With RPA, on RPBE's structures, we obtain for the (101̄4) facet of Ti₂ON (R3̄m) (sites: 1) an adsorption energy of H in the RPA of -0.25 eV.

Calculations on perovskite NbCaO₃ with r2SCAN yield a net magnetic moment of 0.00 μB per atom.

Calculations on MnCaC (P4/mmm) with r2SCAN yield a bulk modulus of 73 GPa.

Calculations on Au₂Ta₉ (I4/mmm) with r2SCAN yield a net magnetic moment of 0.00 μB per atom.